Computed values

ωB97M-V/SMD//B3LYP-D4 run on transition state in the aqueous cleavage of the Sc-O bond of Sc(OH)2(H2O)-OSi(OH)3 (a cluster model of a silicate of Sc) by water, 3 further explicit waters, in pure water, hydrolysis; at this point: Sc-O breaks finished: Wiberg bond index of the Sc–O bond to the leaving group = 0.06, IAO net charge q(Sc) of the central atom = 1.39 e, IAO partial charge of the leaving oxygen atom = -0.90 e
ωB97M-V/SMD//B3LYP-D4 run on Sc2O3 model cluster Sc(OH)F(H2O)-OSc(OH)2(H2O) at the second intermediate of its scandium–oxygen bond cleavage by H3PO4 in aqueous medium, 3 further explicit waters, etchant at 1 mol/L, a path on which the metal first binds the new group; at this point: with the bond whole and a new group other than water on the metal finished: Wiberg bond index of the Sc–O bond to the leaving group = 0.47, IAO partial charge of the leaving oxygen atom = -0.81 e